First-principles data

Q: What does PBEsol on HSE06 geometries give for a zirconium substitutional on yttrium adjacent to a fluorine substitutional on oxygen (Zr_{Y}–F_{O}) in cubic Y2O3 (Ia-3, #206) (charge +1, spin 1/2, on the Y site with 6 O at a mean 2.28 Å, about C1 symmetry, nucleus: Y with 6 O at 2.24 to 2.33 Å, 3.62 Å from the atom with the most spin)?
A: The spin density integrated over the atom's Voronoi cell is 0.070 electrons.

Q: What does DD-PBE0 on HSE06 geometries give for an aluminum substitutional on hafnium adjacent to an aluminum substitutional on hafnium (Al_{Hf}–Al_{Hf}) in monoclinic HfO2 (charge -1, spin 1/2, about C1 symmetry, nucleus: Hf with 7 O at 2.09 to 2.24 Å, 3.38 Å from the atom with the most spin) (remark: this charge is never the stable one)?
A: The spin density integrated over the atom's Voronoi cell is -0.003 electrons.

Q: What does r²SCAN on HSE06 geometries give for Cu on Zn's site next to Mg on Zn's site in wurtzite ZnO (P63mc) (charge +1, spin 1, about C1 symmetry, nucleus: O with 1 Cu at 1.89 Å, 1 Mg at 1.97 Å and 2 Zn at 2.03 to 2.04 Å, 1.89 Å from the atom with the most spin)?
A: The spin density integrated over the atom's Voronoi cell is 0.148 electrons.

Q: What does DFT-HSE06 give for Cd on Al's site in wurtzite AlN (P63mc) (charge 0, spin 1/2, about C3v symmetry, nucleus: Cd with 4 N at 2.12 to 2.26 Å, part of the defect, 2.26 Å from the atom with the most spin)?
A: The spin density integrated over the atom's Voronoi cell is 0.052 electrons, the atomic s spin population ρ_s (PAW sphere) is -0.016 electrons, the spin-up minus spin-down p occupation in the atom's PAW sphere is 0.026 electrons, the d contribution to the site's PAW-sphere spin magnetisation is 0.053 electrons and the f component of the site's PAW-sphere spin magnetisation is 0.003 electrons.

Q: What does PBEsol on HSE06 geometries give for a silver substitutional on silicon (Ag_{Si}) in 3C-SiC (F-43m, #216) (3C polytype, charge 0, spin 3/2, about Td symmetry, nucleus: Si with 4 C at 1.89 Å, 5.34 Å from the atom with the most spin, mean of 12 alike)?
A: The spin density integrated over the atom's Voronoi cell is 0.000 electrons.

Q: What does DD-PBE0 on HSE06 geometries give for a chromium interstitial adjacent to substitutional gold (Cr_{i}–Au_{Si}) in diamond cubic Si (charge -1, spin 2, about Cs symmetry, nucleus: Si with 4 Si at 2.32 to 2.44 Å and 1 Cr at 2.49 Å, 2.49 Å from the atom with the most spin, mean of 2 alike) (remark: sensitive to the k-mesh)?
A: The spin density integrated over the atom's Voronoi cell is 0.113 electrons.

Task: estimate the DFT-HSE06 result for a manganese substitutional on gallium (Mn_{Ga}) in zinc blende GaAs (charge 0, spin 2, about C3v symmetry, nucleus: Ga with 4 As at 2.43 to 2.46 Å, 4.04 Å from the atom with the most spin, mean of 6 alike).
Answer: spin density integrated over the atom's Voronoi cell 0.011 electrons, atomic s spin population ρ_s (PAW sphere) 0.005 electrons and spin-up minus spin-down p occupation in the atom's PAW sphere 0.005 electrons

Task: estimate the r²SCAN on HSE06 geometries result for Y on Si's site in zinc-blende SiGe (F-43m) (an ordered alloy, charge 0, spin 1/2, about Cs symmetry, nucleus: Si with 4 Ge at 2.38 to 2.41 Å, 5.28 Å from the atom with the most spin, mean of 2 alike) (remark: sensitive to the k-mesh).
Answer: spin density integrated over the atom's Voronoi cell 0.006 electrons